hexagonal RuIr2Zn9(0001) (space group P63/mmc, #194), slab: large / the study of adsorption in HSE06+D4 (starting from r2SCAN's structures) / adsorption energy of C by HSE06+D4: 3.60 eV / adsorption energy of CH3 by HSE06+D4: 0.55 eV / adsorption energy of C less that of CH3 by HSE06+D4: 3.06 eV
monoclinic Yb2LuNbO6 (space group P21/c, #14) / r²SCAN / formation energy: -3.4 eV/atom
NiCu17Ge2 (space group Pmm2), (001) surface / r²SCAN (remark: on the Ni2Cu2Ge side of (001), next to Ni) / barrier to splitting gaseous H2O in r2SCAN: 0.35 eV / barrier to splitting adsorbed H2O in r2SCAN: 0.92 eV / transition-state energy for splitting H2O in r2SCAN: 0.35 eV
hexagonal Y7Pd3(0001) (space group P63mc, #186) / r²SCAN / surface energy: 1.1 J/m2
trigonal KY2AgO4 (space group P-3m1, #164) / r²SCAN / volume: 16 Å³/atom
Ag12Ir11AsS24 (space group P-3m1) / r2SCANh / volume: 20 Å³/atom
Mn35Sb2O40 (space group P-1) / r2SCAN+U / shear modulus: 59 GPa / Young's modulus: 156 GPa
IrPd11Au4Sn12Sb4 (space group Cm), (100) surface / the study of adsorption in HSE06 (starting from r2SCAN's structures) (remark: on one of two sides that nearly tie) / adsorption energy of S by HSE06: -0.29 eV / adsorption energy of H less that of S by HSE06: -0.14 eV